Computed values

formula	space group	case	functional	remark	result
Cd2SeTe	P4/nmm	Ga substituting for Cd (next to 1 Se and 5 Te), 25% Ga	rev-vdW-DF2	-	DOS near EF (about ±0.4 eV) 0.216 states/eV per atom
Fe3Ge	Pm-3m	zirconium atom occupying an iron lattice site (Zr_Fe), 4.17% Zr-doped	PBEsol	-	DOS near EF (about ±0.4 eV) 0.969 states/eV per atom; spin polarization ratio near the Fermi energy -41.52 %; total magnetic moment per cell 46.86 μ_B; max. atomic spin moment ms 2.301 μ_B
BaPtAl2	Cmcm	neutral antisite aluminum on the platinum sublattice (Al_Pt), simulation box of 32 atoms	r2SCAN	-	DOS near EF (about ±0.4 eV) 0.486 states/eV per atom
LaPd2F8	C2/m	-	r2SCAN	doubtful: a missing or small moment may come from starting with too little spin, or none	DOS near EF (about ±0.4 eV) 0.230 states/eV per atom
B2 PdAl	Pm-3m	platinum atom occupying an aluminum lattice site (Pt_Al), 12.5% Pt-doped	LDA	-	DOS near EF (about ±0.4 eV) 0.359 states/eV per atom
YRuSi	P4/nmm	neutral Y-on-Ru antisite, 24-atom cell	SCAN+rVV10	-	DOS near EF (about ±0.4 eV) 0.619 states/eV per atom
Nb2WMoS8	Pm	-	rev-vdW-DF2	-	DOS near EF (about ±0.4 eV) 0.503 states/eV per atom
HfW3Mo4N8	Pm	-	HSE06	-	DOS near EF (about ±0.4 eV) 0.274 states/eV per atom
MgPd14Sb	P4/mmm	-	HSE06	-	DOS near EF (about ±0.4 eV) 0.697 states/eV per atom
Ti7Al	Fm-3m	neutral vacant titanium site (Va_Ti) (next to 12 Ti), simulation box of 32 atoms	r2SCAN	-	DOS near EF (about ±0.4 eV) 1.330 states/eV per atom
Sr2Cu4GeAs3	P-4m2	neutral N interstitial, 30-atom cell	HSE06	-	DOS near EF (about ±0.4 eV) 0.248 states/eV per atom
Ba3VO5	I4/mcm	neutral vacant barium site (Va_Ba) (10-fold site), simulation box of 36 atoms	PBEsol	-	DOS near EF (about ±0.4 eV) 0.359 states/eV per atom; spin polarization ratio near the Fermi energy 58.48 %; total magnetic moment per cell 1.991 μ_B; max. atomic spin moment ms 0.355 μ_B
fluorite-type AuIn2	-	-	PBEsol	-	DOS near EF (about ±0.4 eV) 0.340 states/eV per atom
tungsten digermanide	I4/mmm	-	r2SCAN-L	-	DOS near EF (about ±0.4 eV) 0.251 states/eV per atom
Cd5HgO6	C2/m	gold atom occupying a cadmium lattice site (Au_Cd) (site 2 of 3), site fraction 1/15	vdW-DF3-opt1	-	DOS near EF (about ±0.4 eV) 0.078 states/eV per atom
Mg3Y2Cu	R-3m	-	PBEsol	-	DOS near EF (about ±0.4 eV) 0.957 states/eV per atom